Computed values

monoclinic BaSr$_2$Zn$_3$O$_6$ (#5), 4.5 GPa by r2SCAN+SOC → average volume per atom 15.0 Å³/atom
orthorhombic YSc$_2$InN$_4$ (#25) by PBEsol → incompressibility 189 GPa